DFT results

Within MACE-MPA-0 (machine-learned potential), a neutral Se-on-Pb antisite (next to 4 S and 2 Se) in Pb4SSe3 [P4/mmm] (32-atom cell, from the pure elements) is found to have a defect formation energy of 2.68 eV.
Within PET-MAD-S 1.6 (machine-learned potential), the neutral Sc vacancy (V_Sc) (site 2 of 3) in Cu4Sc3Y [P4/mmm] (vs. pure elements, 32 atoms/cell) is found to have a defect formation energy of 1.88 eV.
A neutral Ge interstitial in Y2Pt4Al3Ge [P-4m2] (30-atom cell, from the pure elements) was studied in SevenNet-0 (machine-learned potential), where its defect formation energy equals 1.79 eV.
Within DFT (PBEsol), a neutral Pd-on-Li antisite (next to 4 Li and 4 Pd) in Li2PdSb [F-43m] (32-atom cell, from the pure elements) is found to have a defect formation energy of 0.84 eV.
Within DFT (PBEsol), a neutral Be vacancy in zinc-blende BePo [F-43m] (32-atom cell, Be-rich) is found to have a defect formation energy of 1.03 eV.
Within DFT (r2SCAN), a neutral interstitial Cu atom (Cu_i) in AuSb2F12 [P-1] (vs. pure elements, 30 atoms/cell) (remark: doubtful: it includes the strain energy of another functional's geometry) is found to have a defect formation energy of -1.22 eV.
Within optB86b-vdW, a neutral Ta-on-Mo antisite defect (Ta_Mo) in Co12Mo2TaTi [P-6m2] (vs. pure elements, 48 atoms/cell) (remark: doubtful: it includes the strain energy of another functional's geometry) is found to have a defect formation energy of -0.62 eV.
Within DFT (r2SCAN), a neutral H interstitial in CaPdSeO6 [P312] (27-atom cell, from the pure elements) is found to have a defect formation energy of -0.20 eV.